Simulation summary

B3LYP run on NaAlC2N4 (space group Pbcn) finished: electronic permittivity = 3.20, lowest optical vibration at Γ = 100 cm⁻¹, highest vibration at Γ, with the longitudinal shift = 2301 cm⁻¹
Boltzmann equation in r2SCAN run on LaAlTeO6 (space group P-6c2), temperature: 300 finished: mean lattice thermal conductivity at 300 K by the Boltzmann equation in r2SCAN = 11.59 W/(m K), lattice thermal conductivity in its worst direction at 300 K by the Boltzmann equation in r2SCAN = 11.33 W/(m K), ratio of the best direction's lattice thermal conductivity to the worst's at 300 K by the Boltzmann equation in r2SCAN = 1.03, mean width of the phonons, as a share of their frequency, at 300 K by the Boltzmann equation in r2SCAN = 0.91 %, share of the lattice thermal conductivity that is tunnelling between modes at 300 K by the Boltzmann equation in r2SCAN = 1.89 %
r2SCAN+U+rVV10 run on MnV3Cl8 (space group P-3m1) finished: largest atomic moment = 4.47 μB, magnetisation = 0.00 T, lead of parallel spins over the best other order = -22 meV per magnetic atom
DFT-HSE06 run on CuY3O6 (space group P-1) finished: lattice thermal conductivity in its best direction at 300 K by the Boltzmann equation in HSE06 = 7.24 W/(m K)
r2SCAN+U run on tetragonal scheelite VBiO4 finished: shear modulus = 46 GPa, Young's modulus = 125 GPa
r2SCAN+rVV10 run on AgCsSe (space group P63/mmc), (11-21) face finished: surface energy = 0.44 J/m2
DFT-r2SCAN run on ordered In0.5Ga0.25Al0.25P (space group I-42m) finished: bulk modulus = 78 GPa
DFT-r2SCAN run on Au2Na4O (space group I4/mmm) finished: volume = 17.3 Å³/atom
r2SCAN+rVV10 run on ordered Hg0.75Cd1.25AsBr (space group Pmm2) finished: formation energy = -0.43 eV/atom
optB86b-vdW run on TaSi2P4 (space group R3m) finished: density = 4.47 g/cm³, energy above competing phases = 82 meV/atom, states at Fermi level = 0.32 per eV per atom
r2SCAN+rVV10 run on Tl2LaSbS4 (space group C2) finished: density = 6.02 g/cm³, energy above competing phases = 27 meV/atom, cohesive energy = 4.04 eV/atom
r2SCAN+U run on Cu2LaO4 (space group Pmmm) finished: net magnetic moment = 0.00 μB/atom
DFT-r2SCAN run on Ag3Sc (space group I4/mmm), wavelength: 633, thickness: 10 finished: least plasma energy over polarisations = 3.38 eV, ratio of the second-greatest to the greatest of the three principal plasma energies = 1, reflectance at 633 nm = 54 %, plasmonic quality −ε1/ε2 at 633 nm = 0.14, lightness L* = 74, redness a* = 6
PBEsol+U, of the electrons alone, at long wavelengths run on Nb3FeBa2Rb2O12 (space group R3m) finished: refractive index = 2.496, birefringence = 0.006
strained cells' levels (r2SCAN, without spin-orbit coupling) run on PtRh3Y3LaSbTe3 (space group Amm2), temperature: 600, bands: hse06, carriers: holes, doping: 19 finished: holes' deformation potential = 1.8 eV
DFT-r2SCAN run on Sc2S3 (space group C2/m) finished: formation energy = -2.15 eV/atom; vs measured: Sc2S3 (Fddd): formation enthalpy = -1171.5 kJ/mol (298 K)